{"compound": "trigonal Ta₂Sn₃Te₁₀", "space_group": "P-3m1, #164", "system": "+2% biaxial strain in the (0001) plane", "method": "BEEF-vdW", "DOS near EF (about ±0.4 eV) [states/eV per atom]": 0.577}
{"compound": "trigonal Ni₂Au₄Cu₃Sn₃", "space_group": "P3m1, #156", "method": "LAK", "remark": "doubtful: the cells may differ in a second way, such as a distortion that only some of them made, so their differences needn't come from the stated change", "DOS near EF (about ±0.4 eV) [states/eV per atom]": 0.418}